Calculated properties

Calculations on sodium ruthenium oxide (Na₃RuO₅) in P3₁21 with r2SCAN shifted to the HSE06 gap yield a refractive index perpendicular to the c axis at 589 nm of 3.94 and a c-axis refractive index at 589 nm of 2.46.
With r2SCAN shifted to the HSE06 gap, we obtain for barium lanthanum copper oxide (BaLa₂CuO₅) in I4/mcm a refractive index perpendicular to the c axis at 589 nm of 2.10 and a c-axis refractive index at 589 nm of 2.15.
With r2SCAN shifted to the HSE06 gap, we obtain for strontium bismuth tin oxide (SrBi₂SnO₆) in R3 a refractive index perpendicular to the c axis at 589 nm of 2.32 and a c-axis refractive index at 589 nm of 2.26.
With r2SCAN+U shifted to the HSE06 gap, we obtain for Cs2KTiF6 in Immm a n_a(589 nm) of 1.52, an index of refraction along b at a wavelength of 589 nm of 1.52 and a c-axis refractive index at 589 nm of 1.51.
Calculations on rubidium lead vanadium chloride (RbPbVCl₆) in P312 with r2SCAN+U+rVV10 shifted to the HSE06 gap yield a refractive index perpendicular to the c axis at 589 nm of 1.90 and a c-axis refractive index at 589 nm of 1.77.
Calculations on AsNSrZn₂ in Cmcm with r2SCAN shifted to the HSE06 gap yield a n_a(589 nm) of 3.67, an index of refraction along b at a wavelength of 589 nm of 3.59 and a c-axis refractive index at 589 nm of 4.02.
Calculations on Co₃O₁₄P₄Sr in P2₁/c with r2SCAN+U shifted to the HSE06 gap yield an index of refraction along b at a wavelength of 589 nm of 1.70, a refractive index at 589 nm in a direction 35° from the a axis of 1.70 and a refractive index (589 nm, 13° from c) of 1.72.
With r2SCAN shifted to the HSE06 gap, we obtain for Na2LiPS4 in I-42m a refractive index perpendicular to the c axis at 589 nm of 2.14 and a c-axis refractive index at 589 nm of 2.20.
With r2SCAN shifted to the HSE06 gap, we obtain for ordered Ag₂Te₀.₇₅Se₀.₂₅ in P1 a refractive index at 589 nm in a direction 22° from the a axis of 4.00, a refractive index at 589 nm for light polarized at 29° to b of 4.34 and a refractive index (589 nm, 26° from c) of 4.62.
Calculations on lithium tungsten bromide (Li₅WBr₈) in Cmmm with r2SCAN+U shifted to the HSE06 gap yield a n_a(589 nm) of 2.05, an index of refraction along b at a wavelength of 589 nm of 2.05 and a c-axis refractive index at 589 nm of 2.06.
Calculations on rubidium nickel chromium fluoride (RbNiCrF₆) in P312 with r2SCAN+U shifted to the HSE06 gap yield a refractive index perpendicular to the c axis at 589 nm of 1.46 and a c-axis refractive index at 589 nm of 1.44.
Calculations on K₄O₁₉S₄V₂ in P1̄ with r2SCAN shifted to the HSE06 gap yield a refractive index at 589 nm for light polarized at 38° to b of 1.69, a refractive index at 589 nm in a direction 35° from the a axis of 1.73 and a refractive index (589 nm, 54° from c) of 1.74.
With r2SCAN+rVV10 shifted to the HSE06 gap, we obtain for Cl₆Na₂Te in R3̄ a refractive index perpendicular to the c axis at 589 nm of 2.12 and a c-axis refractive index at 589 nm of 2.10.
With r2SCAN shifted to the HSE06 gap, we obtain for Ca2AlGeAs in P21/m an index of refraction along b at a wavelength of 589 nm of 3.78, a refractive index at 589 nm in a direction 41° from the a axis of 4.13 and a refractive index (589 nm, 44° from c) of 4.40.
Calculations on potassium iron selenide (KFe₂Se₃) in Cmcm with r2SCAN shifted to the HSE06 gap yield a n_a(589 nm) of 3.33, an index of refraction along b at a wavelength of 589 nm of 2.71 and a c-axis refractive index at 589 nm of 3.30.
With r2SCAN+rVV10 shifted to the HSE06 gap, we obtain for ordered Rb₀.₄Na₀.₆I in C2/m an index of refraction along b at a wavelength of 589 nm of 1.80, a refractive index (589 nm, 14° from c) of 1.81 and a refractive index at 589 nm in a direction 21° from the a axis of 1.82.
With r2SCAN+rVV10 shifted to the HSE06 gap, we obtain for BaGa₂Po₄ in I422 a refractive index perpendicular to the c axis at 589 nm of 3.82 and a c-axis refractive index at 589 nm of 5.00.
Calculations on iron chromium oxide (FeCrO₃) in R3̄ with r2SCAN+U shifted to the HSE06 gap yield a refractive index perpendicular to the c axis at 589 nm of 2.54 and a c-axis refractive index at 589 nm of 2.47.
With r2SCAN+U shifted to the HSE06 gap, we obtain for BaNi₃O₁₄P₄ in P2₁/c an index of refraction along b at a wavelength of 589 nm of 1.71, a refractive index at 589 nm in a direction 38° from the a axis of 1.71 and a refractive index (589 nm, 15° from c) of 1.73.
With r2SCAN shifted to the HSE06 gap, we obtain for potassium platinum protactinium sulfide (KPtPaS₃) in Cmcm a n_a(589 nm) of 3.25, an index of refraction along b at a wavelength of 589 nm of 2.72 and a c-axis refractive index at 589 nm of 4.93.
Calculations on Cs4OsO4 in I4/m with r2SCAN shifted to the HSE06 gap yield a refractive index perpendicular to the c axis at 589 nm of 2.06 and a c-axis refractive index at 589 nm of 1.93.
Calculations on ClFe₂H₃O₃ in C2/m with r2SCAN+U shifted to the HSE06 gap yield an index of refraction along b at a wavelength of 589 nm of 1.76, a refractive index (589 nm, 54° from c) of 1.77 and a refractive index at 589 nm in a direction 25° from the a axis of 1.79.
Calculations on popovite (As₂Cu₅O₁₀) with r2SCAN shifted to the HSE06 gap yield a refractive index at 589 nm in a direction 43° from the a axis of 1.98, a refractive index at 589 nm for light polarized at 23° to b of 2.14 and a refractive index (589 nm, 44° from c) of 2.22.
Calculations on FeRbSSe in Immm with r2SCAN+rVV10 shifted to the HSE06 gap yield a n_a(589 nm) of 2.78, an index of refraction along b at a wavelength of 589 nm of 2.46 and a c-axis refractive index at 589 nm of 2.46.
Calculations on lithium bismuth oxide (LiBiO₃) in Pccn with r2SCAN shifted to the HSE06 gap yield a n_a(589 nm) of 2.51, an index of refraction along b at a wavelength of 589 nm of 2.46 and a c-axis refractive index at 589 nm of 2.54.
Calculations on LiVO(PO4) in Pnma with r2SCAN+U shifted to the HSE06 gap yield a n_a(589 nm) of 2.03, an index of refraction along b at a wavelength of 589 nm of 1.83 and a c-axis refractive index at 589 nm of 1.80.
In the lab, KO12P3Zr2 (R-3c) shows a refractive index of 1.656 (kosnarite, single crystal, at 589 nm, in the basal plane) and a refractive index of 1.682 (kosnarite, single crystal, at 589 nm, along c). With r2SCAN shifted to the HSE06 gap, we obtain for KO₁₂P₃Zr₂ in R3̄c a refractive index perpendicular to the c axis at 589 nm of 1.66 and a c-axis refractive index at 589 nm of 1.68.
Calculations on thallium mercury iridium chloride (TlHgIrCl₆) in P312 with r2SCAN+rVV10 shifted to the HSE06 gap yield a refractive index perpendicular to the c axis at 589 nm of 2.16 and a c-axis refractive index at 589 nm of 2.07.
With r2SCAN+rVV10 shifted to the HSE06 gap, we obtain for C₂F₄ in P2₁/c an index of refraction along b at a wavelength of 589 nm of 1.39, a refractive index at 589 nm in a direction 14° from the a axis of 1.45 and a refractive index (589 nm, 42° from c) of 1.63.
Calculations on bismuth tin fluoride (BiSnF₅) in C2/c with r2SCAN shifted to the HSE06 gap yield an index of refraction along b at a wavelength of 589 nm of 1.74, a refractive index at 589 nm in a direction 13° from the a axis of 1.76 and a refractive index (589 nm, 32° from c) of 1.80.
With r2SCAN shifted to the HSE06 gap, we obtain for samarium beryllium chromium sulfide (Sm₃BeCrS₇) in P6₃ a refractive index perpendicular to the c axis at 589 nm of 2.89 and a c-axis refractive index at 589 nm of 3.03.
When BaGe3O9Ti (hexagonal, benitoite-like superstructure) is measured, the refractive index is 1.838 (single crystal, at 589 nm, in the basal plane, 298 K, quenched) and the refractive index is 1.886 (single crystal, at 589 nm, along c, 298 K, quenched). With r2SCAN shifted to the HSE06 gap, we obtain for BaGe₃O₉Ti in P6̄c2 a refractive index perpendicular to the c axis at 589 nm of 1.81 and a c-axis refractive index at 589 nm of 1.85.